DFT results

crystal	symmetry	method	average Bader charge of La [e]	average Bader charge of Si [e]	average Bader charge of C [e]	average Bader charge of N [e]
La2Si4CN6	Pnma	r²SCAN	2.02	3.08	-2.87	-2.25